Computed values

Compound, System, Functional, Remark, Result
bare platinum(111), "reaction MoO2Cl2 → MoO2Cl* + Cl* at a full inhibitor layer of bis(dimethylamino)dimethylsilane (bound by SiMe2(NMe2)2 → SiC6H17N2* + ½ H2; 1.2 per nm²), less one molecule per cell,, 1.67 nm² surface unit cell", rev-vdW-DF2//r2SCAN+rVV10, not checked against measurements, "ΔE‡ relative to the separated reactants -1.37 eV; change in transition-state energy on inhibition, inhibited minus uninhibited, most favourable site on each surface -0.28 eV; reaction energy with the products still adsorbed, referenced to the separated reactants -1.64 eV"
a-Al2SiO5, "reaction Si-O + HF → Si-F + H-O of one molecule with one Si-O bond, for one 1.57 Å Si–O bond chosen for a low-energy transition state, attacked Si bonded to 4 O, leaving O bonded to 1 Si and 1 Al with a bond angle of 121°", r2SCAN+rVV10, "barely checked against measurements; a learned potential made the glass; other bonds change too; probably about 0.2 eV too low, to judge by coupled cluster on molecules; the search is unsure in glasses with a metal; the attacked bond doesn't fully break", transition-state energy relative to the gas-phase molecule and pristine glass -0.28 eV; activation energy relative to the molecule's lowest-energy state next to the bond 0.10 eV
β-Si3N4(0001) with 6.0 OH and 6.0 NH per nm², "reaction O-H* + HfCl4 → O-HfCl3* + HCl at a full inhibitor layer of (dimethylamino)trimethylsilane (bound by SiMe3(NMe2) + H* → SiC3H9* + C2H7N; 2.0 per nm²), 1.50 nm² cell", HSE06-D3(BJ)//r2SCAN+rVV10, "not checked against measurements; from a constrained structure, not a true saddle; the slab has a lower form", "ΔE‡ relative to the separated reactants 0.77 eV; ΔE‡ (from the adsorbed state) 1.22 eV; change in transition-state energy on inhibition, inhibited minus uninhibited, most favourable site on each surface 0.75 eV"
a-SiO2 in the dried state (surface concentration of free OH: 1.4/nm²) with Si sites that are strained and exposed, "reaction [C6H5N]H* + HfCl4 → [C6H5N]HfCl3* + HCl at a full inhibitor layer of aniline (bound by aniline → C6H6N* + H*; 1.4 per nm²), 1.45 nm² surface unit cell", HSE06-D3(BJ)//r2SCAN+rVV10, "not checked against measurements; from a constrained structure, not a true saddle; one patch of a glass that a learned potential made; the slab has a lower form", ΔE‡ relative to the separated reactants 0.31 eV; ΔE‡ (from the adsorbed state) 1.63 eV
bare ruthenium(0001), "reaction [CHO2]* + HfCl4 → Cl* + [CHO2]HfCl3* at a full inhibitor layer of HCOOH (bound by HCOOH → CHO2* + ½ H2; 7.6 per nm²), less one molecule per cell,, 1.57 nm² surface unit cell", optB88-vdW//r2SCAN+rVV10, not checked against measurements, "ΔE‡ relative to the separated reactants -1.51 eV; ΔE‡ (from the adsorbed state) 0.29 eV; reaction energy with the products still adsorbed, referenced to the separated reactants -1.51 eV"
bare molybdenum(110), "reaction [C4H9O3P]H* + Ru(EtCp)2 → [C4H9O3P]Ru(EtCp)* + EtCpH (Ru(EtCp)2 = bis(ethylcyclopentadienyl)ruthenium) at a full inhibitor layer of butylphosphonic acid (bound by BuPO3H2 → PC4H10O3* + ½ H2; 5.9 per nm²), less one molecule per cell,, 1.54 nm² surface unit cell", optB88-vdW//r2SCAN+rVV10, "not checked against measurements; from a constrained structure, not a true saddle; the reference layer relaxed to a lower form", ΔE‡ relative to the separated reactants 6.06 eV; ΔE‡ (from the adsorbed state) 6.92 eV
"TiN (100), bare", "reaction RuO4 → RuO3* + O* at a full inhibitor layer of trimethoxy(phenyl)silane (bound by SiPh(OMe)3 → SiC8H11O2* + CH3O*; 1.1 per nm²), less one molecule per cell,, 1.78 nm² surface unit cell", rev-vdW-DF2//r2SCAN+rVV10, not checked against measurements; an unconfirmed saddle; other bonds change too, "ΔE‡ relative to the separated reactants -6.05 eV; change in transition-state energy on inhibition, inhibited minus uninhibited, most favourable site on each surface -0.43 eV"
bare W(110), "reaction C6H6N* + H2O → aniline + OH* at a full inhibitor layer of aniline (bound by aniline → C6H6N* + ½ H2; 2.0 per nm²), 1.48 nm² cell", rev-vdW-DF2//r2SCAN+rVV10, r2SCAN+rVV10 missed its lab check on layers' densities and losses; a higher saddle may lie on the way; the saddle covers only part of the step; the top comes before the co-reactant splits, ΔE‡ relative to the separated reactants -0.11 eV
phosphosilicate glass with one P to eight Si (modelled as Si32P4O74), "reaction P-O + NH3 → P-NH2 + H-O of one molecule with one P-O bond, at one 1.56 Å bond picked as typical, with the attacked P bonded to 4 O, and the leaving O to 1 P and 1 Si at an angle of 143° to the bond", rev-vdW-DF2 on r2SCAN+rVV10 geometries, "barely checked against measurements; the glass is a bond-switching model; probably about 0.2 eV too low, to judge by coupled cluster on molecules; the highest of 2 saddles; the H passes by way of another atom; a higher saddle may lie on the way", transition-state energy relative to the gas-phase molecule and pristine glass 1.41 eV
a-Al2O3 with a surface OH coverage of 7.2 per nm², "reaction O-H* + MoCl5 → O-MoCl4* + HCl at a full inhibitor layer of acetylacetone (enol) (bound by Hacac + OH* → C5H7O2* + H2O; 3.6 per nm²), 1.11 nm² surface unit cell", r2SCAN+rVV10, "not checked against measurements; a surface atom is drawn up, over an unknown barrier; an unconfirmed saddle; one patch of a glass that a learned potential made; the slab has a lower form", "ΔE‡ relative to the separated reactants 1.06 eV; change in transition-state energy on inhibition, inhibited minus uninhibited, most favourable site on each surface 2.38 eV"
otherwise H-passivated 4H-SiC(000-1) surface with bilayer-high steps, "reaction SiH3CH3(g) → SiH2CH3* + H* (dissociative adsorption) at two neighbouring atoms of a step's edge (bare Si and bare Si), surface cell area 2.62 nm²", HSE06-D3(BJ)//r2SCAN+rVV10, r2SCAN+rVV10 missed its lab check on barriers; a barrierless path may exist; a spin crossing wasn't calculated; a structure isn't fully relaxed; its electronic state is in doubt, ΔE_TS with reactants at infinite separation as reference -0.36 eV
bare copper(111), "reaction [C2H3O2]* + MoCl5 → Cl* + [C2H3O2]MoCl4* at a full inhibitor layer of acetic acid (bound by AcOH → C2H3O2* + ½ H2; 6.7 per nm²), 1.48 nm² surface unit cell", r2SCAN+rVV10, not checked against measurements; a higher saddle may lie on the way; an unconfirmed saddle, ΔE‡ relative to the separated reactants -0.19 eV
amorphous silicon oxycarbide with 9% C and no H (modelled as Si42C10O64), "reaction Si-C + H2O → Si-OH + H-C of one molecule with one Si-C bond, at one 1.94 Å bond picked for a low transition state, with the attacked Si bonded to 3 O and 1 C, and the leaving C to 4 Si at angles of 106°, 110° and 114° to the bond", rev-vdW-DF2 on r2SCAN+rVV10 geometries, "barely checked against measurements; the glass is a bond-switching model; probably about 0.2 eV too low, to judge by coupled cluster on molecules", transition-state energy relative to the gas-phase molecule and pristine glass 0.66 eV; activation energy relative to the molecule's lowest-energy state next to the bond 1.17 eV
a-GeO2, "reaction Ge-O + H2 → Ge-H + H-O of one molecule with one Ge-O bond, one representative site, d(Ge–O) = 1.76 Å, ∠Ge–O–Ge = 126°, attacked Ge bound to 4 O, leaving O to 2 Ge", rev-vdW-DF2 on r2SCAN+rVV10 geometries, "barely checked against measurements; a learned potential made the glass; probably about 0.2 eV too low, to judge by coupled cluster on molecules; reducing the cations instead may be far more favourable", transition-state energy relative to the gas-phase molecule and pristine glass 2.01 eV; activation energy relative to the molecule's lowest-energy state next to the bond 2.07 eV
a-HfO2 with a surface OH coverage of 6.7 per nm², "reaction [C4H9S]* + Ru(tmm)(CO)3 → [C4H9S]Ru(tmm)(CO)2* + CO (Ru(tmm)(CO)3 = tricarbonyl(trimethylenemethane)ruthenium) at a full inhibitor layer of butanethiol (bound by BuSH + OH* → C4H9S* + H2O; 3.3 per nm²), 1.19 nm² surface unit cell", r2SCAN+rVV10, not checked against measurements; an unconfirmed saddle; one patch of a glass that a learned potential made, ΔE‡ relative to the separated reactants 1.00 eV; ΔE‡ (from the adsorbed state) 1.70 eV
amorphous Hf2Si2O5N2, "reaction Hf-O + H2O → Hf-OH + H-O of one molecule with one Hf-O bond, at one 2.21 Å bond picked for a low transition state, with the attacked Hf bonded to 6 O, and the leaving O to 3 Hf at angles of 99° and 137° to the bond", r2SCAN on r2SCAN+rVV10 geometries, "barely checked against measurements; a learned potential made the glass; other bonds change too; probably about 0.2 eV too low, to judge by coupled cluster on molecules; the search is unsure in glasses with a metal; the attacked bond doesn't fully break", transition-state energy relative to the gas-phase molecule and pristine glass -0.76 eV; activation energy relative to the molecule's lowest-energy state next to the bond 0.79 eV
a-Ta2O5 with a surface OH coverage of 4.7 per nm², "reaction [C2H5O]* + Ru(tmm)(CO)3 → [C2H5O]Ru(tmm)(CO)2* + CO (Ru(tmm)(CO)3 = tricarbonyl(trimethylenemethane)ruthenium) at a full inhibitor layer of ethanol (bound by EtOH + OH* → C2H5O* + H2O; 4.7 per nm²), less one molecule per cell,, 1.27 nm² surface unit cell", rev-vdW-DF2//r2SCAN+rVV10, not checked against measurements; an unconfirmed saddle; one patch of a glass that a learned potential made; the slab has a lower form, ΔE‡ relative to the separated reactants 1.40 eV; ΔE‡ (from the adsorbed state) 1.94 eV